With PBEsol ΔSCF on r2SCAN+rVV10 geometries, we obtain for a C atom (in C5H7O2, which has no bond to the surface; bonded to O and 2 C; one of 2 alike) of reacted acetylacetone (enol) (split into C5H7O2 (with no bond to the surface) and H (on N)) on NH2/NH-terminated β-Si3N4(10-10) with 4.5 NH2 nm⁻² and 4.5 NH nm⁻² (θ = 0.76 nm⁻²) (remark: its lab check passed, but had no case like this; other products may be lower) a core-level C 1s binding energy (from the vacuum level of the adsorbate-free surface, calibrated to one measured line) of 290.77 eV.

Calculations on a C atom (in C12H14Y; bonded to H, 2 C and Y; one of 8 alike) of the adsorbed product of the step O-H* + Y(MeCp)3 → O-Y(MeCp)2* + MeCpH on α-cristobalite SiO2(101) with 4.9 single silanols per nm² (coverage 0.61 per nm²) with r2SCAN ΔSCF on r2SCAN+rVV10 geometries (remark: its lab check passed, but had no case like this; the product may have lower forms) yield a core-level C 1s binding energy (from the vacuum level of the adsorbate-free surface, calibrated to one measured line) of 289.16 eV.

With HSE06 ΔSCF on r2SCAN+rVV10 geometries, we obtain for a C atom (bonded to 2 H, C and Al; one of 3 alike) of intact adsorbed AlEt3 on clean Ge(100)-p(2×2) with buckled dimers (θ = 0.78 nm⁻²) (remark: its lab check passed, but had no case like this; at best metastable, as a reacted form is lower) a core-level C 1s binding energy (from the vacuum level of the adsorbate-free surface, calibrated to one measured line) of 287.66 eV.

Calculations on a C atom (in C2H5Zn; bonded to 2 H, C and Zn) of the adsorbed product of the step O-H* + ZnEt2 → O-ZnEt* + C2H6 on hydroxylated monoclinic HfO2(001), with 7.6 bridging OH per nm² (coverage 0.95 per nm²) with HSE06 ΔSCF on r2SCAN+rVV10 geometries (remark: its lab check passed, but had no case like this; the product may have lower forms) yield a core-level C 1s binding energy (from the vacuum level of the adsorbate-free surface, calibrated to one measured line) of 288.43 eV.

Calculations on a C atom (in C7H9Mn; bonded to H, 2 C and Mn; one of 4 alike) of the adsorbed product of the step Si-H* + Mn(EtCp)2 → Si-Mn(EtCp)* + EtCpH on hydrogen-passivated Si(100)-2×1 surface with a single H on every dimer atom (θ = 0.85 nm⁻²) with r2SCAN ΔSCF on r2SCAN+rVV10 geometries (remark: its lab check passed, but had no case like this; the product may have lower forms) yield a core-level C 1s binding energy (from the vacuum level of the adsorbate-free surface, calibrated to one measured line) of 289.45 eV.

Calculations on a C atom (bonded to 2 C and N) of intact adsorbed aniline on bare α-Al2O3(1-102) (coverage 0.82 per nm²) with HSE06 ΔSCF on r2SCAN+rVV10 geometries yield a core-level C 1s binding energy (from the vacuum level of the adsorbate-free surface, calibrated to one measured line) of 291.60 eV.

Calculations on a C atom (bonded to 3 H and N; 2.6 Å above the adsorbate-free surface's top heavy atom; one of 5 alike) of intact adsorbed HfCp(NMe2)3 on bare β-Ga2O3(010) (coverage 0.73 per nm²) with PBEsol ΔSCF on r2SCAN+rVV10 geometries (remark: its lab check passed, but had no case like this; the surface is metastable, as it has a lower form; partly dissociated, with a bond stretched by over 18%; a bond of the surface opens) yield a core-level C 1s binding energy (from the vacuum level of the adsorbate-free surface, calibrated to one measured line) of 291.31 eV.

Calculations on a C atom (bonded to 2 H, N and C; C-N 1.47 Å, C-C 1.52 Å; one of 2 alike) of intact adsorbed SiH2(NEt2)2 on bare NiSi(010), in the setting Pnma, whose b is the shortest axis (coverage 0.44 per nm²) with RPBE ΔSCF on r2SCAN+rVV10 geometries (remark: its lab check passed, but had no case like this; the thin slab distorts; the surface is metastable, as it has a lower form; a charge-transfer final state, so the main line may lie higher) yield a core-level C 1s binding energy (from the Fermi level, calibrated to one measured line) of 286.19 eV.